DFT results

[HSE06 hybrid DFT] β-Si₃N₄ [P6₃/m], oxygen-silicon pair (Oᵢ–Si_N), charge 0, spin 1/2, on the N site with 3 Si at a mean 1.74 Å, about C1 symmetry, nucleus: N with 3 Si at 1.72 to 1.75 Å, 3.33 Å from the atom with the most spin (remark: this charge is never the stable one): smallest-magnitude principal value of the ¹⁴N hyperfine tensor = 2.42 MHz, intermediate-magnitude principal value of the ¹⁴N hyperfine tensor = 2.45 MHz, ¹⁴N HFC tensor principal value of greatest magnitude = 6.00 MHz, core-polarization contribution to the ¹⁴N isotropic hyperfine coupling constant = -1.02 MHz
[HSE06 hybrid DFT] wurtzite AlN [P63mc], interstitial H next to interstitial N, charge +1, spin 1/2, about C1 symmetry, nucleus: N with 1 H at 1.03 Å, 1 N at 1.34 Å and 2 Al at 1.90 to 1.93 Å, part of the defect, 1.34 Å from the atom with the most spin: smallest-magnitude principal value of the ¹⁴N hyperfine tensor = -8.56 MHz, intermediate-magnitude principal value of the ¹⁴N hyperfine tensor = -9.43 MHz, ¹⁴N HFC tensor principal value of greatest magnitude = 25.7 MHz, core-polarization contribution to the ¹⁴N isotropic hyperfine coupling constant = -10.7 MHz
[HSE06 hybrid DFT] wurtzite GaN [P63mc], Ge on Ga's site next to a vacancy of Ga, charge +1, spin 3/2, about C1 symmetry, nucleus: N with 3 Ga at 1.92 to 1.94 Å, 3.6 Å from the atom with the most spin, mean of 2 alike (remark: the ground state is unsure): smallest-magnitude principal value of the ¹⁴N hyperfine tensor = -1.03 MHz, intermediate-magnitude principal value of the ¹⁴N hyperfine tensor = -1.07 MHz, ¹⁴N HFC tensor principal value of greatest magnitude = 37.7 MHz, core-polarization contribution to the ¹⁴N isotropic hyperfine coupling constant = -13.2 MHz
[HSE06 hybrid DFT] sinoite (Si₂N₂O), vacancy-oxygen pair (VSi–ON), charge 0, spin 1/2, about C1 symmetry, nucleus: N with 1 N at 1.39 Å and 2 Si at 1.79 to 1.89 Å, 1.39 Å from the atom with the most spin: smallest-magnitude principal value of the ¹⁴N hyperfine tensor = -3.31 MHz, intermediate-magnitude principal value of the ¹⁴N hyperfine tensor = -3.65 MHz, ¹⁴N HFC tensor principal value of greatest magnitude = 50.3 MHz, core-polarization contribution to the ¹⁴N isotropic hyperfine coupling constant = -17.4 MHz